DFT results

OFR2 gives NbIr intermetallic [Pnma, No. 62] (remark: doubtful: it includes the strain energy of another functional's geometry) a formation energy of -0.50 eV atom⁻¹.
rVV10 gives diindium pentatelluride(II) a formation energy of -0.19 eV atom⁻¹. Measurements on In2Te5 (phase not stated) find a formation enthalpy of -175.3 kJ/mol (298.15 K).
rMS-RPBEl predicts that the ruthenium germanide Ru2Ge [P6_3/mmc, No. 194] (remark: doubtful: it includes the strain energy of another functional's geometry) has a formation energy of 0.05 eV atom⁻¹.
PET-MAD-S 1.6 (machine-learned potential) gives Zr2Au4Cd3 intermetallic [P-3m1, No. 164] a formation energy of -0.39 eV atom⁻¹.
WC predicts that Hg8Ge [I4/mmm] (remark: doubtful: it includes the strain energy of another functional's geometry) has a formation energy of 0.08 eV atom⁻¹.
SOGGA gives Sr2MnNbO6 [I4/m] (remark: doubtful: it relaxed to a cell whose proportions differ from the given one's by over 8%) a formation energy of -2.72 eV atom⁻¹.
HSE06 predicts that SnCd3SeTe3 [Amm2] has a formation energy of -0.43 eV atom⁻¹.
r2SCAN+rVV10 predicts that MnNiSeS3 [Cm, No. 8] (remark: doubtful: it includes the strain energy of another functional's geometry) has a formation energy of -0.55 eV atom⁻¹.
PET-OMAD-S (machine-learned potential) gives Ta3Pd2 [I4/mmm] a formation energy of -0.31 eV atom⁻¹.
r2SCAN predicts that the palladium nickel selenide Pd9Ni2Se [P4/mmm, No. 123] (remark: doubtful: it includes the strain energy of another functional's geometry) has a formation energy of 0.03 eV atom⁻¹.
LDA predicts that the ruthenium zirconium nitride RuZr5N5 [C2/m, No. 12] (remark: doubtful: it includes the strain energy of another functional's geometry) has a formation energy of -1.73 eV atom⁻¹.
r2SCAN+D4 predicts that AgCu2SbSe4 [I-42m, No. 121] has a formation energy of -0.19 eV atom⁻¹.
r2SCAN gives InBNSb [P3m1, No. 156] a formation energy of 0.36 eV atom⁻¹.
SCAN+rVV10 gives V2Sn3S6Se4 [P3m1] (remark: doubtful: it includes the strain energy of another functional's geometry) a formation energy of -0.59 eV atom⁻¹.
OFR2 predicts that GdCuO3 [R-3c] (remark: doubtful: it includes the strain energy of another functional's geometry) has a formation energy of -2.09 eV atom⁻¹.
r2SCAN gives W3TaS2Se4Te2 [P3m1, No. 156] (remark: doubtful: it includes the strain energy of another functional's geometry) a formation energy of -0.60 eV atom⁻¹.
BEEF-vdW predicts that YSn3N4 [P63/mmc] has a formation energy of 0.00 eV atom⁻¹.
PBEsol gives NaBeBi intermetallic [P4/nmm, No. 129] a formation energy of 0.00 eV atom⁻¹.
r2SCAN gives LiIBr2 [P6_3/mmc, No. 194] a formation energy of -1.02 eV atom⁻¹.
r2SCAN+rVV10+SOC gives the platinum bismuth antimonide Pt3BiSb2 [Cmcm, No. 63] (remark: doubtful: it includes the strain energy of another functional's geometry) a formation energy of -0.30 eV atom⁻¹.
HSE06+D3(BJ) gives Pt3PdTe8 [R-3m] (remark: doubtful: it includes the strain energy of another functional's geometry) a formation energy of -0.39 eV atom⁻¹.
r2SCAN gives CdRh2Se4 [C2/m] a formation energy of -0.50 eV atom⁻¹.
SCAN gives VMo2 intermetallic [P2_1/m, No. 11] (remark: doubtful: it includes the strain energy of another functional's geometry) a formation energy of -0.09 eV atom⁻¹.
SevenNet-l3i5 (machine-learned potential) gives the barium scandium aluminum oxide Ba3ScAlO6 [Cmcm, No. 63] a formation energy of -2.90 eV atom⁻¹.